Compound & Symmetry & System & Method & Remark & Result \\
\hline
NaCl-type indium monotelluride & - & Pb on the In site (PbIn), site fraction 1/16 & MACE-MPA-0 (machine-learned potential) & - & substitution energy -0.10 eV \\
rhombohedral NiSiTa & R$\bar{3}$m & (10$\bar{1}$1) surface, slab thickness = 13.2 Å & r²SCAN & - & surface energy 2.37 J/m2 \\
ScZr3Cu4 & P4/mmm & - & GGA-PBEsol & - & calculated band gap 0.00 eV \\
LaCoNi & P-6m2 & Au substituting for Co, 1 in 8 & optB86b-vdW & doubtful: it includes the strain energy of another functional's geometry & substitution energy -1.01 eV \\
CaZnAsH & R-3m & neutral As-on-Zn antisite, 56-atom cell & r²SCAN & - & net spin moment of the cell 1 μB; largest spin moment on one atom 0.142 μB \\
TlAsTe2 & R3m & (11-20) surface, 10.4 Å film & optB88-vdW & doubtful: it includes the strain energy of another functional's geometry & surface energy 0.39 J/m2 \\
rhombohedral BaI$_6$SrTl$_2$ & R3 & neutral vacancy on the I sublattice (VI) (site 1 of 2), 30 atoms per supercell & GGA-PBEsol & - & calculated widest gap near the Fermi level 2.119 eV; calculated gap between filled and empty levels 0.388 eV \\
La3ZnO6 & Cmc21 & Ga substituting for Zn, 1 in 4 & r²SCAN+SOC & - & substitution energy -3.26 eV \\